Formula  Space group  System  Method  Remark  Result
hydroxylated (101) surface of α-cristobalite SiO2, 4.9 OH nm⁻², all single silanols  -  reaction Al-O-H* + Hf(NMe2)4 → Al-O-Hf(NMe2)3* + HNMe2 (next cycle's ligand exchange; following O-H* + AlMe3 → O-AlMe2* + CH4 and then O-AlMe2* + H2O → O-AlMe(OH)* + CH4 and then O-AlMe(OH)* + H2O → O-Al(OH)2* + CH4; the grafted Al is bonded to one O and one OH of the surface), 1.63 nm² cell  r2SCAN+rVV10  this method missed its lab check on barriers; a barrierless path may exist; a higher saddle may lie on the way; a lower path may exist; other bonds change too; the starting surface has a lower form  E_a (relative to the adsorbed state) 0.65 eV; apparent activation energy (TS relative to the separated reactants) -1.49 eV; barrier for the back reaction of the adsorbed products 0.83 eV
monoclinic HfO2  P21/c  W on Hf's site next to a vacancy of Hf, net spin 2 μB at charge +2 and 1 μB at charge +1  r2SCAN  the same atoms are lower as another defect; the pair isn't bound at some charges; the host also self-traps holes; such energies were too low in their lab check  vertical excitation energy from the VBM to the defect level, initial charge state +2 1.60 eV
gaseous InH2(NMe2)  -  name: (dimethylamido)dihydridoindium  binary-encounter-Bethe (BEB) theory on G0W0 levels//ωB97X-D3(BJ)  not checked against measurements  total ionization cross section at an incident electron energy of 10 eV 0.357 Å²; total ionization cross section at an incident electron energy of 12 eV 1.01 Å²; total ionization cross section at an incident electron energy of 15 eV 2.49 Å²; total ionization cross section at an incident electron energy of 20 eV 5.55 Å²; total ionization cross section at an incident electron energy of 30 eV 9.82 Å²; total ionization cross section at an incident electron energy of 50 eV 13.3 Å²
amorphous In-Ga-O with In:Ga = 1:5  -  O atom (bonded to 2 In and 2 Ga at 1.93 to 2.40 Å), defect-free, quenched sample 7  r2SCAN with semicore states  such values missed their lab check; a learned potential made the glass; the sign means little, as η is near 1  ¹⁷O NMR quadrupolar coupling parameter C_Q -2.63 MHz
clean C54-TiSi2(001)  -  surface Ti atom (bonded to 8 Si, and to Cl of the adsorbate; 0.1 Å above the adsorbate-free surface's top heavy atom; one of 2 alike) beside intact adsorbed MoOCl4, coverage 0.64 per nm²  r2SCAN+rVV10  the thin slab distorts; the surface is metastable, as it has a lower form; partly dissociated, with a bond stretched by over 18%; at best metastable, as a reacted form is lower  shortest Ti–Si bond length 2.61 Å; longest Ti–Si bond length 2.85 Å; Ti–Cl bond length to the adsorbate 2.56 Å
4H-SiC(0001), with one OH on each top Si atom  -  ordered monolayer of the silanetriol C10H7F17O3Si (O-H* + R-Si(OH)3 → O-Si(OH)2R* + H2O, R = 1H,1H,2H,2H-perfluorodecyl), 3.49 molecules per nm², 2 per cell  rev-vdW-DF2  not checked against measurements; on the hexagonally stacked one of this polytype's two terraces; the silanes aren't cross-linked  SAM formation energy per molecule vs the unfunctionalized surface and gas-phase precursor (negative if exothermic) -1.10 eV; grafting energy per unit area from the vapour onto the ungrafted surface (negative = favourable) -3.9 eV/nm²
Al3Sc  Pm-3m  Zr migration by the vacancy mechanism, starting from Zr on Al's site and a vacancy of Al, whose lowest pair has Zr moved to Sc's site  r2SCAN  this method missed its lab check; an upper bound  activation energy of diffusion at a fixed vacancy concentration 1.07 eV
diamond cubic Si  Fd-3m  S on Si's site next to S on Si's site, net spin 1 μB at charge +1 and 0 μB at charge 0  HSE06 + one-dimensional multiphonon theory  depends on the cell's size; from an extrapolated curve; other routes probably dominate; such values missed their lab check badly, and real capture can be far faster  direct non-radiative multiphonon capture cross-section for electrons at 300 K, defect initially in charge state +1 4e-15 cm²; direct non-radiative multiphonon capture cross-section for electrons at 150 K, defect initially in charge state +1 3.5e-15 cm²; direct non-radiative multiphonon capture cross-section for electrons at 450 K, defect initially in charge state +1 5e-15 cm²; electron capture coefficient C_n at 300 K by direct multiphonon capture, initial charge state +1 8.3e-08 cm³/s; E_a of the electron capture cross section around 300 K, defect initially in charge state +1 0.01 eV
a Ga vacancy near the interface of pseudomorphic Al0.5Ga0.5N on GaN(0001)  -  6.2 Å into the GaN from interface 1, the Ga face, (0001), of GaN against Al0.5Ga0.5N, at a site bonded to 4 N  HISS  one site in one model; a metastable level in HSE06; a broken-symmetry spin state; the same calculation in HSE06 missed its lab check  thermodynamic charge-state transition energy (+1/0) from the valence band top of GaN 1.27 eV
clean (0001) surface of titanium  -  surface Ti atom (bonded to H and 9 Ti, and to N of the adsorbate; 0.1 Å above the adsorbate-free surface's top heavy atom) beside the adsorbed product of the step N2H4 → NHNH2* + H* (N2H4 dissociates at a bond to H), coverage 0.84 per nm²  r2SCAN on r2SCAN+rVV10 geometries  the product may have lower forms  Bader atomic charge q(Ti) in the electronic ground state 0.60 e; atoms-in-molecules (AIM) charge on Ti with the core vacancy present and its charge counted -0.23 e
LaAlO3 (amorphous)  -  one Ar atom, at one cell's lowest site, centred 2.52 Å from the nearest atom of the undisturbed glass, closest contact Ar to O 2.73 Å, at rest  r2SCAN+rVV10  a learned potential made the glass  maximum guest harmonic frequency in the frozen-host approximation 210 cm-1; 2nd highest guest harmonic frequency in the frozen-host approximation 140 cm-1; harmonic vibrational frequency of the guest's 3rd highest mode with the glass atoms frozen 140 cm-1
Ir  Fm-3m  cleavage through a sheet of Ru on Ir sites in the (111) plane, 3.91 Ru per nm² or 1 per 4 primitive cells of the plane, neutral cell, cut between atomic planes 2.22 Å apart  r2SCAN  not checked against measurements; may be of another magnetic state  rigid ΔW_sep per Ru atom (doped minus pure crystal) 0.32 eV; maximum traction under rigid separation 43.6 GPa; relative change in peak traction with respect to the pure crystal 2.7 %